Computed values

Within r2SCAN with HSE06's shift, melt-quenched amorphous As12Se31S57 (at.%) (remark: a learned potential made the glass; this method failed a lab check: Tauc gap, between like materials) is found to have a calculated Tauc bandgap Eg of 1.903 eV.